DFT results

Formula  Symmetry  Case  Method  Remark  Substitutional energy [eV]
double perovskite Ca2FeSbO6  -  Co atom occupying a Fe lattice site (Co(Fe)), 1 of 4 replaced  r2SCAN+rVV10  not the ground state; doubtful: it includes the strain energy of another functional's geometry  1.6
Sr3Mn2FeO9  P3m1  Rb atom occupying a Sr lattice site (Rb(Sr)) (site 2 of 3), 1 of 9 replaced  r2SCAN-L  doubtful: it includes the strain energy of another functional's geometry  4.7
Nb5WC3  P3m1  Ta atom occupying a W lattice site (Ta(W)), 1 of 4 replaced  vdW-DF  doubtful: it includes the strain energy of another functional's geometry  -0.9
MgBeSi2P4  I-4  Sb atom occupying a Si lattice site (Sb(Si)) (site 2 of 2), 1 of 10 replaced  r2SCAN  -  2.0
Ti3TaN  Pm-3m  C atom occupying a N lattice site (C(N)), 1 of 8 replaced  PET-MAD-S 1.6 (machine-learned potential)  -  2.3
Ag4HgGe2S7  Cc  Ga atom occupying a Ge lattice site (Ga(Ge)) (site 1 of 2), 1 of 4 replaced  r2SCAN+SOC  -  -0.3
SnGeSi6  Amm2  C substituting for Ge, 1 in 4  r2SCAN+rVV10  -  1.9
BaRh3Ge2  P6/mmm  Al atom occupying a Ge lattice site (Al(Ge)), 1 of 12 replaced  rev-vdW-DF2  doubtful: it includes the strain energy of another functional's geometry  -0.3
Ga2Al2NP3  Pm  Si substituting for Al (site 1 of 4), 1 in 8  PET-OMAD-S+D3(BJ) (machine-learned potential)  -  0.0
gamma-germanium(II) selenide  P63mc  Sn atom occupying a Ge lattice site (Sn(Ge)) (site 1 of 2), 1 of 16 replaced  MS0  doubtful: it includes the strain energy of another functional's geometry  -0.1
Ga2Al3P4Sb  Imm2  As atom occupying a P lattice site (As(P)) (site 3 of 4), 1 of 12 replaced  HSE06  doubtful: it includes the strain energy of another functional's geometry  0.1
Rb2CuTaSe4  P-1  Zn atom occupying a Cu lattice site (Zn(Cu)), 1 of 4 replaced  N12  doubtful: it includes the strain energy of another functional's geometry  1.0